Computed values

## gaseous Cr(CO)4(N2), name: tetracarbonyl(dinitrogen)chromium
ωB97X-D3(BJ) results
largest C-Cr-N angle: 173 degrees